Calculated properties

Crystal & Symmetry & Method & Formation energy [eV/atom] & experiment \\
\hline
Be3N2 & Ia-3 & r2SCAN & -1.22 & formation enthalpy = -560 kJ/mol \\